Calculated properties

Compound & Space group & System & Method & Remark & ⁸⁹Y Fermi contact coupling a$_{iso}$ [MHz] & Anisotropic ⁸⁹Y hyperfine parameter b (A∥ = a + 2b) [MHz] \\
\hline
cubic Y2O3 & Ia-3 & Ca on Y's site next to Hf on Y's site, charge -1, spin 1/2, on the Y site with 6 O at a mean 2.28 Å and the Y site with 6 O at a mean 2.28 Å, about C1 symmetry, nucleus: Y with 6 O at 2.24 to 2.38 Å, 3.8 Å from the atom with the most spin & r2SCAN on HSE06 geometries & hardly checked against measurements for such a metal; the orbital term is left out, and may be large; the isotropic part lacks core polarization & -26.1 & -3.28 \\